iridium (100) surface with adsorbed CO, 1.19 nm² surface supercell
functional: RPBE//rev-vdW-DF2
mean adsorption energy (per adsorbate, negative for favorable adsorption) at a surface density of 13.4 nm⁻²: -1.31 eV

NO/Ni2Al3(10-11) adlayer system with Al termination, 1.21 nm² surface supercell
functional: r²SCAN+rVV10//rev-vdW-DF2
remark: not checked against measurements; the surface itself rearranges
mean adsorption energy (per adsorbate, negative for favorable adsorption) at a surface density of 9.9 nm⁻²: -3.59 eV
mean adsorption energy (per adsorbate, negative for favorable adsorption) at a surface density of 10.8 nm⁻²: -3.37 eV

adlayer of tmeda on Al-terminated NiAl(100), 1.49 nm² cell, tmeda: tetramethylethylenediamine
functional: RPBE//rev-vdW-DF2
remark: not checked against measurements; lies above a mixture of thinner and denser layers in rev-vdW-DF2
mean adsorption energy (per adsorbate, negative for favorable adsorption) at a surface density of 2.0 nm⁻²: 0.37 eV

adlayer of dmbd on Al/Ru-terminated RuAl(110), 1.77 nm² cell, dmbd: 2,3-dimethylbutadiene
functional: rev-vdW-DF2
remark: not checked against measurements
mean adsorption energy (per adsorbate, negative for favorable adsorption) at a surface density of 0.6 nm⁻²: -2.28 eV
mean adsorption energy (per adsorbate, negative for favorable adsorption) at a surface density of 1.1 nm⁻²: -2.28 eV
mean adsorption energy (per adsorbate, negative for favorable adsorption) at a surface density of 1.7 nm⁻²: -2.21 eV
mean adsorption energy (per adsorbate, negative for favorable adsorption) at a surface density of 2.3 nm⁻²: -2.17 eV
mean adsorption energy (per adsorbate, negative for favorable adsorption) at a surface density of 3.9 nm⁻²: -0.94 eV

an adlayer of chd on Rh(100), 1.82 nm² cell, chd: 1,3-cyclohexadiene
functional: RPBE//rev-vdW-DF2
remark: not checked against measurements
mean adsorption energy (per adsorbate, negative for favorable adsorption) at a surface density of 0.6 nm⁻²: -1.05 eV
mean adsorption energy (per adsorbate, negative for favorable adsorption) at a surface density of 1.7 nm⁻²: -0.86 eV
mean adsorption energy (per adsorbate, negative for favorable adsorption) at a surface density of 2.2 nm⁻²: -0.78 eV
mean adsorption energy (per adsorbate, negative for favorable adsorption) at a surface density of 2.8 nm⁻²: -0.54 eV

an adlayer of NO on Al-terminated D023-ZrAl3(110), 1.47 nm² cell
functional: optB88-vdW//rev-vdW-DF2
remark: not checked against measurements; the surface itself rearranges
mean adsorption energy (per adsorbate, negative for favorable adsorption) at a surface density of 8.2 nm⁻²: -2.69 eV

an adlayer of AlCl on Al/Cu-terminated θ-CuAl2(101), 1.41 nm² cell
functional: rev-vdW-DF2
remark: not checked against measurements; lies above a mixture of thinner and denser layers in rev-vdW-DF2
mean adsorption energy (per adsorbate, negative for favorable adsorption) at a surface density of 2.8 nm⁻²: -1.95 eV